DFT results

Ti2Mo2TeSe7, 2D form by PBE → mixing energy relative to isostructural TiMoSe4 and TiMoTe4 sheets 4.530 meV/atom
TiMoTe3Se, sheet by LDA (remark: doubtful: it includes the strain energy of another functional's geometry) → mixing energy relative to isostructural TiMoSe4 and TiMoTe4 sheets -12.71 meV/atom